DFT (r2SCAN) run on orthorhombic Nb3WO8 (niobium tungsten oxide) [Cmmm, #65] finished: density of states within about 0.4 eV of the Fermi level = 0.408 states/eV per atom
DFT (PBEsol) run on TiNiSi-type LaPtSn [Pnma, #62] finished: density of states within about 0.4 eV of the Fermi level = 0.614 states/eV per atom
DFT (LDA) run on trigonal Bi2Se (bismuth selenide) [P-3m1, #164] finished: density of states within about 0.4 eV of the Fermi level = 0.459 states/eV per atom
PW91 run on IrNi3Si8 [P4/mmm] finished: density of states within about 0.4 eV of the Fermi level = 0.222 states/eV per atom
DFT (r2SCAN) run on monoclinic AlB5N4Sb2 [Cm, #8] (remark: doubtful) finished: density of states within about 0.4 eV of the Fermi level = 0.064 states/eV per atom
DFT (LDA) run on TaNbC2 [P-6], -3% biaxial strain in the (10-10) plane finished: density of states within about 0.4 eV of the Fermi level = 0.578 states/eV per atom
DFT (r2SCAN) run on orthorhombic NbZrTi2Si8 (niobium zirconium titanium silicide) [Amm2, #38] finished: density of states within about 0.4 eV of the Fermi level = 0.320 states/eV per atom
DFT (LDA) run on monoclinic MoReS3Se [Pm, #6], biaxial ε_∥ = +3%, (001) plane finished: density of states within about 0.4 eV of the Fermi level = 0.458 states/eV per atom
vdW-DF-cx run on trigonal TaWTi2N4 (tantalum tungsten titanium nitride) [P3m1, #156], +2.4% strain applied along the [0001] axis finished: density of states within about 0.4 eV of the Fermi level = 0.400 states/eV per atom
DFT (PBE) run on orthorhombic YNbSe4 (yttrium niobium selenide) [Cmc2_1, #36], under 1.5 GPa finished: density of states within about 0.4 eV of the Fermi level = 0.365 states/eV per atom
DFT (PBE) run on tetragonal Fe [I4/mmm, #139] finished: density of states within about 0.4 eV of the Fermi level = 1.266 states/eV per atom, largest spin moment on one atom = 1.581 μB [lab value: Fe (fcc, Fm-3m): ordered moment = 0.7 μB (for Fe, metastable fcc phase)]
DFT (PBE) run on tetragonal Ca2Mn2N (calcium manganese nitride) [P4/mmm, #123] finished: density of states within about 0.4 eV of the Fermi level = 0.795 states/eV per atom, largest spin moment on one atom = 3.879 μB
DFT (PBEsol) run on orthorhombic Hf2WTiO8 (hafnium tungsten titanium oxide) [Cmm2, #35], -3.6% strain applied along the [001] axis finished: density of states within about 0.4 eV of the Fermi level = 0.384 states/eV per atom, spin polarisation near the Fermi level = 39.26 %, largest spin moment on one atom = 0.837 μB, energy relative to the unstrained cell = 15.44 meV/atom, uniaxial stress, positive in tension = -10.80 GPa
DFT (PBEsol) run on cubic Fe3O4 (iron oxide) [Fd-3m, #227], biaxial ε_∥ = -0.8%, (110) plane (remark: not the ground state) finished: density of states within about 0.4 eV of the Fermi level = 0.867 states/eV per atom, spin polarisation near the Fermi level = -92.11 %, largest spin moment on one atom = 3.355 μB, energy relative to the unstrained cell = 0.575 meV/atom, mean in-plane stress, positive in tension = -1.268 GPa [lab value: unstrained Fe3O4 (Fd-3m): ordered moment = 3.82 μB (single crystal, for Fe, 298 K, A (tetrahedral) site, 1.2% Ti, room temperature uncertain)]
DFT (PBE) run on trigonal intermetallic Fe8CuNi3 [P-3m1, #164] finished: density of states within about 0.4 eV of the Fermi level = 1.100 states/eV per atom, spin polarisation near the Fermi level = -31.36 %, largest spin moment on one atom = 2.497 μB
DFT (PBEsol) run on hexagonal intermetallic LaCeCu2Sn2 [P-6m2, #187] (remark: doubtful) finished: density of states within about 0.4 eV of the Fermi level = 1.310 states/eV per atom, spin polarisation near the Fermi level = 45.10 %